crystal & system & method & remark & isotropic HFCC (93Nb) of the atom with the largest spin population, charge state 0 [MHz] \\
\hline
Nb on Hf's site near the interface of monoclinic HfO2(001) on amorphous SiO2 & 1.0 Å from interface 2 on the m-HfO$_{2}$ side, 7-fold O-coordinated site & hybrid DFT (HSE06) & one site in one model; this method missed its lab check & -361.1 \\